Calculated properties

We ran DFT-r2SCAN on rhombohedral Zr2Mn3Be14 (R-3m) and found that its net magnetic moment μ is 0.00 μB per atom.

We ran DFT-r2SCAN on CuAl2-type FeSn2(312) surface and found that its surface energy γ is 0.86 J/m2.

When T-La2CuO4 (I4/mmm) is calculated with r²SCAN linear response, the spin-wave bandwidth (linear response) is 502 meV, the θCW (linear response) is -209 K, the spin-wave speed c from linear-response exchange parameters is 166.1 km/s and the Néel temperature in the mean-field approximation (linear response) is 465 K.

When BiRuTaO7 (P1) is calculated with r²SCAN+rVV10, the net magnetic moment μ is 0.02 μB per atom.

When Sc4N (P4/mmm) is calculated with DFT-r2SCAN, the net magnetic moment μ is 0.48 μB per atom.

We ran r²SCAN+rVV10 on tetragonal TiTeF8 (I-42m) and found that its E_form is -2.72 eV per atom.

We ran r²SCAN+rVV10 on monoclinic Cs12GaGe4NbS18 (Cm) and found that its computed band gap Eg is 1.06 eV.

When hexagonal LiAt (P6_3/mmc) is calculated with r²SCAN+rVV10, the E(NaCl-type) − E(this structure) is 0.0 meV/atom.

We ran DFT-r2SCAN on the (100) surface of PaOs3B (Pm-3m) and found that its surface energy γ is 2.70 J/m2.

When hexagonal Mo9Mn3C4 (P6_3/mmc) is calculated with DFT-r2SCAN, the E_form is 0.06 eV per atom.

When tetragonal VO(AsO4) (P4/n) is calculated with r²SCAN+rVV10, the incompressibility is 54 GPa.

When monoclinic IrV2O6 (C2/m) is calculated with DFT-r2SCAN, the shear modulus is 96 GPa and the E-modulus is 253 GPa.

When BaLaCu2O4 (Cmmm) is calculated with DFT-HSE06, the site magnetic moment (max.) is 0.67 μ_B, the saturation magnetization is 0.00 T and the magnetic energy difference ΔE = E_other − EFM (lowest-energy other order) is -178 meV per magnetic atom.

We ran r²SCAN+rVV10 on triclinic YPSe3 (P-1) and found that its density is 4.76 g/cm³, its decomposition energy ΔEd (compound minus competing phases) is 82 meV/atom and its cohesive energy per atom is 4.27 eV per atom.

We ran r²SCAN+rVV10 on orthorhombic SiP2N4S (Pnma) and found that its density is 3.46 g/cm³, its decomposition energy ΔEd (compound minus competing phases) is 191 meV/atom and its cohesive energy per atom is 4.76 eV per atom.

When triclinic Ga2TaTe5 (P-1) is calculated with r²SCAN+rVV10, the density is 6.36 g/cm³, the decomposition energy ΔEd (compound minus competing phases) is 41 meV/atom, the cohesive energy per atom is 3.72 eV per atom and the density of states at the Fermi energy is 0.14 per eV per atom.

When 2H alpha-In2Se3 (P6_3mc) is calculated with r²SCANh, the E_form is -0.72 eV per atom. Measurements on In2Se3 (phase not stated) find a formation enthalpy of -82 kcal/mol (298 K).

We ran r²SCAN+rVV10 on triclinic ZrWO5 (P-1) and found that its E_form is -2.93 eV per atom.

We ran r²SCAN+rVV10 on monoclinic Cu3Si2Bi3 (P2_1/c) and found that its net magnetic moment μ is 0.00 μB per atom.

We ran r²SCAN+rVV10 on the (010) surface of KSbTeSe (P21/c) and found that its surface energy γ is 0.24 J/m2.

When hexagonal La3Rh2Pt (P6_3/mmc) is calculated with DFT-r2SCAN, the net magnetic moment μ is 0.00 μB per atom.

When triclinic Ru3Bi5 (P-1) is calculated with r²SCAN+rVV10, the E_form is 0.06 eV per atom.

When MoRh6Pd (P-6m2) is calculated with DFT-r2SCAN, the E_form is -0.06 eV per atom.

When tetragonal CaBeO2 (I-42d) is calculated with DFT-HSE06, the computed band gap Eg is 6.74 eV.